Computed values

At the r²SCAN+rVV10 level, C4H6Cl2CuN2O2 (Pc, no. 7) shows a minimum copper–chlorine bond distance d_min of 2.24 Å.

At the r2SCAN level, Cu2LaGe2 (I4/mmm, no. 139) shows a mean atomic volume of 18.1 Å³ per atom.

According to r2SCAN, Sn8PdSr2 (P4/mmm, no. 123) has a mean ε2 over 800–2500 nm (interband only, no Drude term) of 84.

At the r2SCAN level, AuPd6Mn5 (Immm, no. 71) shows a formation energy per atom of -0.52 eV per atom.

According to r2SCAN, La5Ca2Si2 (Cmce, no. 64) has a mean Bader basin volume V_Bader of Ca of 36.0 Å³, a mean Bader basin volume V_Bader of La of 38.2 Å³ and a mean Bader basin volume V_Bader of Si of 28.8 Å³.

According to r²SCAN+rVV10, IrCl4F6 (P21/c) has a magnitude of m_s(Ir) with SOC of 1.01 μ_B, a magnitude of m_s(F) with SOC of 0.15 μ_B and a net μ_spin (SOC) of 2.83 μB per formula unit.

According to r2SCAN, CrSi (P213, no. 198) has an unscreened plasma energy of the conduction electrons of 2.03 eV, a lowest-energy plasmon of 21.47 eV, a percentage of solar radiation absorbed by an opaque slab of 49 %, a visible light transmission (VLT) through a 10 nm film of 23 % and a mean ε2 over 800–2500 nm (interband only, no Drude term) of 29.

According to r²SCAN+U, PuNiF6 (R-3, no. 148) has an electron occupation of the 2p subshell per fluorine atom of 5.5 and a barycentre of the filled part of the F 2p band referenced to the valence band edge E_v of -3.12 eV.